DFT results

MoCl5* dissociation to MoCl4* + Cl* on Cl/Mo(110) with an initial coverage of 8.0 Cl atoms/nm², periodic surface cell of 1.12 square nanometres / optB88-vdW//rev-vdW-DF2 (remark: the same calculation in rev-vdW-DF2 missed its lab check on clean surfaces' barriers; the layer rearranges into a higher form than its reference, and a lower one may exist; an adsorbed state may be short-lived; the barrier may be too high, as the path starts above the reactants' lowest state; the barrier may be too low, as DFT didn't follow the whole path) / activation barrier from the adsorbed reactant 0.61 eV / reverse activation barrier from the separately adsorbed products 0.75 eV